Calculated properties

La<sub>3</sub>SnN<sub>2</sub> (I4/mmm); AM05; volume per atom: 24 Å^3/atom